First-principles data

| compound | symmetry | system | method | remark | surface energy [J/m2] | expt. |
|---|---|---|---|---|---|---|
| (001)-oriented gold surface | I4/mmm | 8.6-Å-thick slab | PBE | doubtful: it includes the strain energy of another functional's geometry | 0.97 | Au (fcc, Fm-3m): mean surface energy = 1.4 J/m² |
| (11-20)-oriented ordered Cd0.5Zn0.5 surface | P-6m2 | 5.8-Å-thick slab | PW91 | doubtful: it includes the strain energy of another functional's geometry | 0.36 | - |
| GaNbO4 | I-4m2 | (100) surface, 5.7 Å film | SevenNet-0 (machine-learned potential) | - | 0.61 | - |
| (10-10)-oriented Cd6 Se1 Te5 surface | P31m | 13.9-Å-thick slab | PBE | - | 0.17 | - |
| (001)-oriented rock salt scandium monoselenide surface | Fm-3m | 16.2-Å-thick slab | r2SCAN | doubtful: it includes the strain energy of another functional's geometry | 0.35 | - |
| (001)-oriented K1 Na1 Te1 surface | Pnma | 9.4-Å-thick slab | PBE | - | 0.26 | - |
| (110)-oriented ordered Hf0.5Zr0.5C surface | P4/mmm | 7.0-Å-thick slab | PET-OMAD-S (machine-learned potential) | - | 1.87 | - |
| (11-20)-oriented Au2 Cd1 Hf1 Sn2 surface | R3m | 4.6-Å-thick slab | PET-OMAD-S (machine-learned potential) | - | 1.04 | - |
| (001)-oriented rock salt hafnium monocarbide surface | - | 7.0-Å-thick slab | PBE | - | 1.76 | HfC (phase not stated): mean surface energy = 1.825 J/m² (1773 K, multiphase equilibrium) |
| (110)-oriented B1 sodium hydride surface | - | 5.1-Å-thick slab | PET-OMat-S (machine-learned potential) | - | 0.47 | - |
| (010)-oriented lithium metaborate surface | P21/c | 8.7-Å-thick slab | AM05 | doubtful: it includes the strain energy of another functional's geometry | 0.66 | - |
| MnCo2 | P-3m1 | (0001) surface, 17.8 Å film | PBEsol | doubtful | 2.60 | - |
| (100)-oriented θ-aluminium oxide surface | - | 5.7-Å-thick slab | PET-OMAD-S (machine-learned potential) | - | 0.69 | Al2O3 (phase not stated): mean surface energy = 0.905 J/m² (face) |
| (100)-oriented Cd1 S2 Se1 Zn2 surface | I-4m2 | 7.9-Å-thick slab | LDA | doubtful: it includes the strain energy of another functional's geometry | 0.55 | - |
| ferroelectric LiTaO3 | R3c | (11-20) surface, 10.3 Å film | SevenNet-l3i5+D3(BJ) (machine-learned potential) | - | 1.51 | - |
| (100)-oriented O6 Pb1 Sr1 Ti1 Zr1 surface | I-4 | 8.6-Å-thick slab | PBE | - | 0.91 | - |